Calculated properties

crystal	symmetry	case	theory	remark	result
Fe2PtPdNi2	P4/mmm	(110) facet, 11.1 Å film	HISS	-	WF 4.5 eV
NbFeIrNi	Pmmm	Li substituting for Ni, 1 in 8	r2SCAN	-	substitution energy 1.1 eV
Nb8Fe	Fmmm	(010) facet, 9.7 Å film	HSEsol	-	calculated bandgap 0.0 eV
LaAlB2O6	R-3	-	r2SCAN+D4	-	average high-frequency dielectric constant 3.268; isotropically averaged refractive index n(λ → ∞) 1.808
InGaNAs	Pmc2_1	-	PBEsol	-	Debye temperature from elastic constants 327.5 K
Nb3S4	P6_3/m	Fe substitutional on Nb (Fe_Nb), 8.33% Fe	r2SCAN	-	density of electronic states g(E) within roughly 0.4 eV on either side of the Fermi level 0.377 states/eV per atom; spin polarisation near the Fermi level -0.45 %; net spin magnetisation per cell 2.596 μB; maximum local spin moment 3.027 μB
BaLaSr2Zn	Cmcm	-	vdW-DF3-opt1	-	density of electronic states g(E) within roughly 0.4 eV on either side of the Fermi level 1.304 states/eV per atom
Sc3CAs	Cmcm	-	PBEsol	-	density of electronic states g(E) within roughly 0.4 eV on either side of the Fermi level 0.751 states/eV per atom
CoPdNi3	Cm	-	EAM (force field)	-	lowest zone-centre optic mode frequency (negative when imaginary) 120.3 cm^-1
Mn4GaGe	Cmcm	-	rev-vdW-DF2	-	net spin moment 1.9 Bohr magnetons per atom
Ti4N2AsSb	P-6m2	Ge substitutional on As (Ge_As), 1 in 4	PBEsol	-	density of electronic states g(E) within roughly 0.4 eV on either side of the Fermi level 0.554 states/eV per atom
WMoS2Se2	-	sheet	r2SCAN+rVV10	doubtful	VBM depth below vacuum 5.4 eV